Task: estimate the PBEsol result for AgSi4 [Fmmm].
Answer: formation energy 0.29 eV/atom